DFT results

## gaseous FeBr(CO)3, name: bromotricarbonyliron
ωB97X-D3(BJ) results
remark: a ground state's spin is unsure
lowest Hirshfeld spin population on one carbonyl ligand: -0.06
highest Hirshfeld spin population on one carbonyl ligand: -0.02

## gaseous MnI(CO)5⁻, doublet, anion of: pentacarbonyliodomanganese
ωB97X-D3(BJ) results
lowest Hirshfeld spin population on one carbonyl ligand: 0.00
highest Hirshfeld spin population on one carbonyl ligand: 0.06

## gaseous MoBr2(CO)2⁺, doublet, cation of: dibromodicarbonylmolybdenum
ωB97X-D3(BJ) results
lowest Hirshfeld spin population on one carbonyl ligand: 0.02
highest Hirshfeld spin population on one carbonyl ligand: 0.05

## gaseous Mn(OH)(CO)3⁺, sextet, cation of: tricarbonyl(hydroxo)manganese
ωB97X-D3(BJ) results
lowest Hirshfeld spin population on one carbonyl ligand: 0.08
highest Hirshfeld spin population on one carbonyl ligand: 0.09